First-principles data

Crystal	Symmetry	Case	Theory	Remark	Result	measured
FeNbRu2(110) surface	No. 123	film thickness 4.4 Å	HSE06	doubtful: it includes the strain energy of another functional's geometry	surface energy 2.5 J/m2	-
ClCoF	No. 11	nanosheet, 1 layer thick	rVV10	doubtful	hole mass (harmonic mean over directions) 5.834 m_e	-
Mg5Zn	No. 123	-	r2SCAN	-	lattice constant a 3.162 Å; lattice constant c 12.57 Å	-
OsSbTa(110) surface	No. 216	film thickness 10.9 Å	r2SCAN	-	surface energy 2.1 J/m2	-
AlTi2	-	(010)-cut slab, film thickness ~9 Å	PBEsol	-	density of states within about 0.2 eV of the Fermi level 1.256 states/eV per atom	-
ZnSe	Pmmn	(010) surface, 12.3 Å film	PBEsol	-	electron affinity 4.0 eV	ZnSe (cubic, F-43m): electron affinity 4.09 eV
Ga2Hf6Pd(10-10) surface	No. 189	film thickness 13.5 Å	r2SCAN+SOC	-	work function 4.1 eV	-
Cu9LiNi2	No. 164	-	HSE06	-	transverse speed of sound in a polycrystal 2.357 km/s; elastic Debye temperature 346.8 K	-
Bi7S12Sb	No. 6	-	HSE06+D3	-	volume 25 Å³/atom	-
Hf3S10TaZr	No. 156	vanadium replacing Hf (site 2 of 3), site fraction 1/9	PBEsol+DMFT	-	largest lasting moment of a d shell in the paramagnet 1.913 μB; largest instantaneous moment of a d shell 2.310 μB	-
CaCu6Al6	C2/m	neutral Al vacancy (site 2 of 3), 26-atom cell	r2SCAN	-	mean outward shift of the defect site's first shell of neighbours -0.010 Å; largest shift of a host atom 0.197 Å	-
Mg8Pt2Bi3	Cmmm	neutral Bi vacancy (11-fold site), 26-atom cell	HSE06	-	density of states within about 0.4 eV of the Fermi level 0.284 states/eV per atom	-